Simulation summary

amorphous In-Ga-O with In:Ga = 1:1, In atom (bonded to 6 O at 2.05 to 2.57 Å), defect-free, quenched sample 8 by DFT-r2SCAN (remark: such values missed their lab check, which had only other elements; a learned potential made the glass) => quadrupole coupling C_Q of ¹¹⁵In 286 MHz, field-gradient asymmetry η 0.80
amorphous In2O3 (a-In2O3), In atom (bonded to 5 O; 3.91 Å from the defect) at interstitial H (charge -1; as H on metal; nearest metals In at 2.0 Å, In at 2.1 Å, In at 2.4 Å, In at 2.8 Å and In at 3.3 Å) by DFT-r2SCAN (remark: such values missed their lab check, which had only other elements; a learned potential made the glass; usually not the lowest form at this charge) => quadrupole coupling C_Q of ¹¹⁵In -307 MHz, field-gradient asymmetry η 0.38
amorphous In-Zn oxide (In:Zn = 1:1), In atom (bonded to 5 O; 2.76 Å from the defect) at an O vacancy (charge +2; the missing O was bonded to 4 In; nearest metals In at 2.2 Å, In at 2.3 Å, In at 2.4 Å, In at 2.8 Å and Zn at 3.2 Å) by HSE06 on r2SCAN geometries (remark: such values missed their lab check, which had only other elements; a learned potential made the glass; the sign means little, as η is near 1) => quadrupole coupling C_Q of ¹¹⁵In 266 MHz
In-Ga-Zn oxide (amorphous, 1:1:4 metal atomic ratio), In atom (bonded to 4 O and 1 H; to 5 O without the defect; 1.90 Å from the defect) at an O vacancy holding one H (charge +1; as H on metal; the missing O was bonded to 2 In and 2 Zn; nearest metals In at 1.9 Å, Zn at 2.0 Å, Zn at 2.2 Å, In at 3.0 Å and Ga at 3.0 Å) by DFT-r2SCAN (remark: such values missed their lab check, which had only other elements; a learned potential made the glass) => quadrupole coupling C_Q of ¹¹⁵In 193 MHz, field-gradient asymmetry η 0.82
In-Ga-Zn oxide (amorphous, 3:1:1 metal atomic ratio), In atom (bonded to 5 O and 1 H; to 5 O without the defect; 2.08 Å from the defect) at an O vacancy holding two H (charge 0; as two H on metals; the missing O was bonded to 3 In and 1 Zn; nearest metals In at 2.1 Å, In at 2.1 Å, Zn at 2.3 Å, In at 2.5 Å and Zn at 2.9 Å) by HSE06 on r2SCAN geometries (remark: such values missed their lab check, which had only other elements; a learned potential made the glass) => quadrupole coupling C_Q of ¹¹⁵In -208 MHz
amorphous In-Zn oxide (In:Zn = 2:1), In atom (bonded to 6 O; 2.81 Å from the defect) at an O vacancy with one H 3.8 Å away (charge -1; as H on metal; the missing O was bonded to 3 In and 1 Zn; the metals nearest to the vacant site are Zn at 1.8 Å, In at 1.8 Å, In at 2.2 Å, Zn at 2.9 Å and In at 3.2 Å) by DFT-r2SCAN (remark: such values missed their lab check, which had only other elements; a learned potential made the glass; it may ionize in a larger cell; metals trap two of the electrons, and in HSE06 such forms are almost never as stable as charge +1; the sign means little, as η is near 1) => quadrupole coupling C_Q of ¹¹⁵In 255 MHz, field-gradient asymmetry η 0.95
In-Ga-Zn oxide (amorphous, 2:3:1 metal atomic ratio), In atom (with a share of the trapped electrons; neighbours O at 2.16, 2.19 and 2.28 Å; nearest metal In at 2.95 Å; 2.47 Å from the defect) at interstitial H (charge -1; as a hydroxyl; nearest metals Zn at 2.4 Å, In at 2.5 Å, In at 2.5 Å, Ga at 2.7 Å and Ga at 2.7 Å) by DFT-r2SCAN (remark: such values missed their lab check, which had only other elements; a learned potential made the glass; metals trap two of the electrons, and in HSE06 such forms are almost never as stable as charge +1) => quadrupole coupling C_Q of ¹¹⁵In -309 MHz, field-gradient asymmetry η 0.61
In-Ga-Zn oxide (amorphous, 3:2:1 metal atomic ratio), In atom (bonded to 5 O; 3.25 Å from the defect) at an O vacancy holding one H (charge +1; as H on metal; the missing O was bonded to 3 In; nearest metals In at 2.0 Å, In at 2.5 Å, In at 3.2 Å, In at 3.3 Å and Ga at 3.5 Å) by LAK on r2SCAN geometries (remark: such values missed their lab check, which had only other elements; a learned potential made the glass) => quadrupole coupling C_Q of ¹¹⁵In 359 MHz
amorphous In-Ga oxide (In:Ga = 3:1), In atom (bonded to 4 O at 2.03 to 2.08 Å), defect-free, quenched sample 7 by DFT-r2SCAN (remark: such values missed their lab check, which had only other elements; a learned potential made the glass) => quadrupole coupling C_Q of ¹¹⁵In -242 MHz, field-gradient asymmetry η 0.27
amorphous In-Ga-Zn oxide (In:Ga:Zn = 5:1:3), In atom (bonded to 6 O at 2.04 to 2.41 Å), defect-free, quenched sample 5 by HSE06 on r2SCAN geometries (remark: such values missed their lab check, which had only other elements; a learned potential made the glass) => quadrupole coupling C_Q of ¹¹⁵In 306 MHz
amorphous In-Ga-O with In:Ga = 1:5, In atom (bonded to 6 O; 2.69 Å from the defect) at interstitial H (charge -1; as a hydroxyl; nearest metals Ga at 2.4 Å, Ga at 2.7 Å, In at 2.7 Å, Ga at 2.8 Å and In at 3.2 Å) by DFT-r2SCAN (remark: such values missed their lab check, which had only other elements; a learned potential made the glass; it may ionize in a larger cell; metals trap two of the electrons, and in HSE06 such forms are almost never as stable as charge +1) => quadrupole coupling C_Q of ¹¹⁵In 199 MHz, field-gradient asymmetry η 0.46
amorphous InGaZnO4 (a-InGaZnO4), In atom (bonded to 5 O; 3.84 Å from the defect) at an O vacancy with one H 2.3 Å away (charge -1; as H on metal; the missing O was bonded to 1 In and 2 Ga; the metals nearest to the vacant site are Ga at 1.5 Å, Zn at 1.6 Å, Zn at 2.3 Å, Ga at 2.5 Å and Ga at 3.0 Å) by DFT-r2SCAN (remark: such values missed their lab check, which had only other elements; a learned potential made the glass; metals trap two of the electrons, and in HSE06 such forms are almost never as stable as charge +1; the sign means little, as η is near 1) => quadrupole coupling C_Q of ¹¹⁵In -131 MHz, field-gradient asymmetry η 0.93